DFT results

## amorphous form of InGaZnO₄, Zn atom (bonded to 5 O; 2.40 Å from the defect) at interstitial H (charge +1; as a hydroxyl; nearest metals Zn at 2.2 Å, Zn at 2.4 Å, Zn at 2.7 Å, In at 2.7 Å and In at 2.9 Å)
r2SCAN results
remark: not checked against measurements; a learned potential made the glass; without the cell's charged background, about 0.2 eV higher per unit of positive charge; with the core hole its sign may differ
initial-state contribution to the Zn 1s binding energy shift from the average over Zn atoms in the defect-free film: -0.11 eV
initial-state ΔBE(Zn 1s) vs. the same atom without the defect: 0.12 eV